Computed values

oxygen vacancy in TiN(111)/a-HfO2/TiN(111) stack (+5.2 O/nm²), 5.5 angstrom from the electrode's outer atomic plane at interface no. 1, inside non-crystalline HfO2, bonding partners 4 Hf, 8.6×10¹³ per square centimetre / LAK (remark: one site in one model) / electrons donated by the defect to the electrode (Bader) -0.15